HgCdS2 (Pna2_1), vacancy on the S sublattice, site 4a: 0.08 0.62 0.63 / HSE (remark: further charges may be stable) / (2+/0) CTL above the VBM: 0.98 eV / (2+/0) CTL below the CBM: 0.35 eV
Ba2TiSnO6 (Fm-3m), vacancy on the O sublattice / r²SCAN with HSE06 band edges (remark: further charges may be stable) / (2+/0) CTL above the VBM: 2.62 eV / (2+/0) CTL below the CBM: 1.86 eV
LaCuHf2N4 (Cmcm), Hf on La's site / HSE (remark: further charges may be stable) / (+/0) CTL above the VBM: 1.01 eV / (+/0) CTL below the CBM: 0.00 eV
RbDyO2 (R-3m), interstitial O / HSE (remark: 4f levels left out) / (+/0) CTL above the VBM: 0.67 eV / (+/0) CTL below the CBM: 4.41 eV / (0/2−) CTL above the VBM: 3.26 eV / (0/2−) CTL below the CBM: 1.82 eV
zinc blende GaAs (F-43m), substitutional Cd impurity at the Ga site / r²SCAN with HSE06 band edges / (0/−) CTL above the VBM: 0.03 eV / (0/−) CTL below the CBM: 1.32 eV; vs measured: GaAs (F-43m): defect level above the valence band 34.7 meV (for Cd, acceptor on Ga site); GaAs (zincblende, F-43m): defect level above the valence band 0.035 eV (for Cd, acceptor)
α-quartz SiO2, pair made of a substitutional C impurity at the O site and a F interstitial defect / HSE (remark: C_O–F_i can rearrange into a lower defect) / (+/0) CTL above the VBM: 2.38 eV / (+/0) CTL below the CBM: 5.41 eV / (0/−) CTL above the VBM: 5.58 eV / (0/−) CTL below the CBM: 2.20 eV
YAl3N4 (Cm), Y vacancy / r²SCAN with HSE06 band edges (remark: further charges may be stable) / (+/0) CTL above the VBM: 1.34 eV / (+/0) CTL below the CBM: 2.36 eV / (0/−) CTL above the VBM: 2.29 eV / (0/−) CTL below the CBM: 1.42 eV / (−/2−) CTL above the VBM: 2.99 eV / (−/2−) CTL below the CBM: 0.72 eV
bixbyite In2O3, pair made of a substitutional Mo impurity at the In site and a vacancy on the In sublattice / r²SCAN (remark: at or just beyond a band edge in HSE06) / (0/−) CTL above the VBM: 2.11 eV
BaZnPF (P4/nmm), antisite P on the F sublattice / DD-RSH-CAM (remark: further charges may be stable) / (0/−) CTL above the VBM: 1.22 eV / (0/−) CTL below the CBM: 0.52 eV
zinc-blende AlAs (F-43m), Si on Al's site next to interstitial H / HSE / (2+/0) CTL above the VBM: 0.53 eV / (2+/0) CTL below the CBM: 1.56 eV
Cu2Al2SeS3 (C2), substitutional F impurity at the Se site / r²SCAN with HSE06 band edges / (+/−) CTL above the VBM: 2.08 eV / (+/−) CTL below the CBM: 0.77 eV
diamond cubic Si, pair made of Al at a substitutional site and a Fe interstitial defect / HSE (remark: at or just beyond a band edge in HSE06) / (0/−) CTL above the VBM: 1.21 eV / (0/−) CTL below the CBM: -0.07 eV
KAg5S3 (P-62c), H interstitial defect / HSE / (+/0) CTL above the VBM: 1.18 eV / (+/0) CTL below the CBM: 0.03 eV
YScO3 (Ibca), substitutional Mg impurity at the Y site, Wyckoff 8e, x = 0, y = 0.25, z = 0.04 / r²SCAN with HSE06 band edges (remark: further charges may be stable) / (0/−) CTL above the VBM: 1.24 eV / (0/−) CTL below the CBM: 4.37 eV
orthorhombic perovskite BiInO3 (Pna2_1), antisite Bi on the In sublattice / HSE (remark: further charges may be stable) / (2+/0) CTL above the VBM: 1.27 eV / (2+/0) CTL below the CBM: 2.91 eV
CsTmZnSe3 (Cmcm), H interstitial defect / HSE (remark: 4f levels left out) / (+/−) CTL above the VBM: 1.79 eV / (+/−) CTL below the CBM: 1.28 eV
InAlO3 (P6_3/mmc), substitutional Cl impurity at the O site, Wyckoff 4f, x = 1/3, y = 2/3, z = 0.09 / r²SCAN with HSE06 band edges / (+/0) CTL above the VBM: 4.01 eV / (+/0) CTL below the CBM: 0.04 eV
Cs4Mg3H10 (Cmce), Mg interstitial / DD-RSH-CAM (remark: further charges may be stable) / (2+/+) CTL above the VBM: 3.22 eV / (2+/+) CTL below the CBM: 2.43 eV / (+/0) CTL above the VBM: 3.96 eV / (+/0) CTL below the CBM: 1.69 eV
4H-SiC (P63mc), Si on C's site next to interstitial F / HSE / (3+/+) CTL above the VBM: 0.61 eV / (3+/+) CTL below the CBM: 2.53 eV / (+/−) CTL above the VBM: 1.55 eV / (+/−) CTL below the CBM: 1.59 eV
Al2BiSb (I-42d), substitutional O impurity at the Sb site / r²SCAN+rVV10 with HSE06 band edges / (+/−) CTL above the VBM: 0.42 eV / (+/−) CTL below the CBM: 0.84 eV
wurtzite GaN (P6_3mc), pair made of a substitutional As impurity at the N site and a substitutional O impurity at the N site / r²SCAN / (2+/+) CTL above the VBM: -0.27 eV
Ca2Ta2O7 (C2/m), Ta interstitial / r²SCAN with HSE06 band edges / (2+/+) CTL above the VBM: 3.96 eV / (2+/+) CTL below the CBM: 2.29 eV / (+/0) CTL above the VBM: 4.25 eV / (+/0) CTL below the CBM: 2.00 eV
MgCd3Te4 (I-42m), vacancy on the Mg sublattice / r²SCAN+rVV10 with HSE06 band edges (remark: further charges may be stable) / (2+/0) CTL above the VBM: 0.18 eV / (2+/0) CTL below the CBM: 1.83 eV / (−/2−) CTL above the VBM: 0.89 eV / (−/2−) CTL below the CBM: 1.12 eV
AgCuAl2Te4 (I-42m), vacancy on the Cu sublattice / r²SCAN+rVV10 with HSE06 band edges / (0/−) CTL above the VBM: 0.07 eV / (0/−) CTL below the CBM: 1.42 eV